DFT results

## Tb2RhSi3 in P6_3/mmc
r2SCAN results
lightness in the CIE L*a*b* color space: 75
colour parameter a*: 2
CIELAB yellow-blue coordinate b*: 4
CIELAB chroma: 5

## Ta2CTe2 in P-3m1
r²SCAN+rVV10 results
lightness in the CIE L*a*b* color space: 68
colour parameter a*: 8
CIELAB yellow-blue coordinate b*: -7
CIELAB chroma: 11

## Bi3SbAs4 in Pm-3m
r²SCAN+rVV10 results
lightness in the CIE L*a*b* color space: 97
colour parameter a*: 0.00
CIELAB yellow-blue coordinate b*: 0.00
CIELAB chroma: 0.00

## Y4Bi2AsTe in P2/m
r²SCAN+rVV10 results
lightness in the CIE L*a*b* color space: 66
colour parameter a*: 3
CIELAB yellow-blue coordinate b*: -3
CIELAB chroma: 4

## Mg3Rh3Ga2B in P-62m
r2SCAN results
lightness in the CIE L*a*b* color space: 77
colour parameter a*: -1
CIELAB yellow-blue coordinate b*: 1
CIELAB chroma: 1

## Ta4MnCo in I422
r2SCAN results
lightness in the CIE L*a*b* color space: 80
colour parameter a*: 1
CIELAB yellow-blue coordinate b*: 4
CIELAB chroma: 4

## HfFePt2 in I4/mmm
r2SCAN results
lightness in the CIE L*a*b* color space: 78
colour parameter a*: 2
CIELAB yellow-blue coordinate b*: 0.00
CIELAB chroma: 2

## Ba3Cu3Si2 in R-3m
r2SCAN results
lightness in the CIE L*a*b* color space: 71
colour parameter a*: -2
CIELAB yellow-blue coordinate b*: 3
CIELAB chroma: 4

## MoCo2B4 in Immm
r2SCAN results
lightness in the CIE L*a*b* color space: 79
colour parameter a*: 0.00
CIELAB yellow-blue coordinate b*: 7
CIELAB chroma: 7

## Y2Pt5B in Cm
r2SCAN results
lightness in the CIE L*a*b* color space: 78
colour parameter a*: -1
CIELAB yellow-blue coordinate b*: 4
CIELAB chroma: 4

## MgPd2Sn2 in Pmmn
r2SCAN results
lightness in the CIE L*a*b* color space: 83
colour parameter a*: -2
CIELAB yellow-blue coordinate b*: 11
CIELAB chroma: 11

## Hf2Ni2Ag in P4/mbm
r2SCAN results
lightness in the CIE L*a*b* color space: 76
colour parameter a*: 2
CIELAB yellow-blue coordinate b*: 4
CIELAB chroma: 4

## Sc4ZrGa5 in P4/mmm
r2SCAN results
lightness in the CIE L*a*b* color space: 76
colour parameter a*: 0.00
CIELAB yellow-blue coordinate b*: -1
CIELAB chroma: 1

## Sc2CrAlC in P4/mmm
r2SCAN results
lightness in the CIE L*a*b* color space: 73
colour parameter a*: 5
CIELAB yellow-blue coordinate b*: 1
CIELAB chroma: 5

## Sr2AgZn in Amm2
r2SCAN results
lightness in the CIE L*a*b* color space: 85
colour parameter a*: -2
CIELAB yellow-blue coordinate b*: 9
CIELAB chroma: 9

## La2Ni3ZnGe4 in P-4m2
r2SCAN results
lightness in the CIE L*a*b* color space: 72
colour parameter a*: 0.00
CIELAB yellow-blue coordinate b*: 0.00
CIELAB chroma: 0.00

## In6Ga in C2/m
r2SCAN results
lightness in the CIE L*a*b* color space: 94
colour parameter a*: 0.00
CIELAB yellow-blue coordinate b*: -1
CIELAB chroma: 1

## LaCuGaAl2 in Imm2
r2SCAN results
lightness in the CIE L*a*b* color space: 81
colour parameter a*: 0.00
CIELAB yellow-blue coordinate b*: 3
CIELAB chroma: 3

## ScZr12In3 in P4/mmm
r2SCAN results
lightness in the CIE L*a*b* color space: 80
colour parameter a*: 2
CIELAB yellow-blue coordinate b*: 3
CIELAB chroma: 4

## Sc3Cu7Zn2 in R-3m
r2SCAN results
lightness in the CIE L*a*b* color space: 81
colour parameter a*: 0.00
CIELAB yellow-blue coordinate b*: 17
CIELAB chroma: 17

## Sr2Ni4Sb3As in P-4m2
r2SCAN results
lightness in the CIE L*a*b* color space: 69
colour parameter a*: 8
CIELAB yellow-blue coordinate b*: 11
CIELAB chroma: 14

## Zr2Ni in Pnma
r2SCAN results
lightness in the CIE L*a*b* color space: 76
colour parameter a*: 3
CIELAB yellow-blue coordinate b*: -2
CIELAB chroma: 4

## La3NiGa5 in P-62m
r2SCAN results
lightness in the CIE L*a*b* color space: 81
colour parameter a*: 2
CIELAB yellow-blue coordinate b*: 1
CIELAB chroma: 2

## La2Pt2Te in I4/mmm
r²SCAN+rVV10 results
lightness in the CIE L*a*b* color space: 72
colour parameter a*: 2
CIELAB yellow-blue coordinate b*: 7
CIELAB chroma: 7